First-principles data

DFT (r2SCAN) predicts that a substitutional Cd impurity at the Cu site in LaNi4Cu (F-43m) (1 in 4) has a density of states within about 0.4 eV of the Fermi level of 0.958 states/eV per atom.
SOGGA11 gives the neutral Mg vacancy in MgLaSi2 (I4_1/amd) (32-atom cell) a density of states within about 0.4 eV of the Fermi level of 0.310 states/eV per atom.
r2SCAN-L gives neutral antisite Ag on the Pt sublattice (next to 5 Ag and 7 Pt) in Pt7Ag5 (P2/m) (24-atom cell) a density of states within about 0.4 eV of the Fermi level of 0.751 states/eV per atom.
DFT (PBEsol) gives Li3MgRh4Zn4 (Cm) a density of states within about 0.4 eV of the Fermi level of 0.499 states/eV per atom and an energy of mixing from MgRhZn and LiRhZn in the Amm2 structure of 15.16 meV/atom.
DFT (PBEsol) predicts that a substitutional C impurity at the N site (site 4 of 7) in Hf4Zr2TiN7 (R3m) (4.76% C) has a density of states within about 0.4 eV of the Fermi level of 0.312 states/eV per atom.
rMS-RPBEl gives Zr5Ge3O (P6_3/mcm) a density of states within about 0.4 eV of the Fermi level of 0.426 states/eV per atom.
BEEF-vdW predicts that a neutral native In interstitial in MgIn8Bi6 (R-3) (30-atom cell) has a density of states within about 0.4 eV of the Fermi level of 0.456 states/eV per atom.
DFT (PBEsol) gives a substitutional Fe impurity at the Mn site in MnCoO4 (Imma) (1 in 4) a density of states within about 0.4 eV of the Fermi level of 0.674 states/eV per atom, a spin polarisation near the Fermi level of -46.46 %, a net spin moment of the cell of 14.96 μB and a largest spin moment on one atom of 2.493 μB.
r2SCAN+SOC predicts that the neutral Cu vacancy in HfPd5Cu2 (C2/m) (32-atom cell) has a density of states within about 0.4 eV of the Fermi level of 0.262 states/eV per atom.
vdW-DF-cx gives a substitutional Mo impurity at the Zr site (next to 3 Si and 4 Zn) in Zr2ZnSi (C2) (1 in 14) a density of states within about 0.4 eV of the Fermi level of 0.642 states/eV per atom.
HISS predicts that Pd substituting for Ni in CaNiN (P42/mmc) (12.5% Pd) has a density of states within about 0.4 eV of the Fermi level of 0.252 states/eV per atom.
vdW-DF-C09 predicts that 2H-tantalum diselenide (P6_3/mmc) has a density of states within about 0.4 eV of the Fermi level of 0.670 states/eV per atom.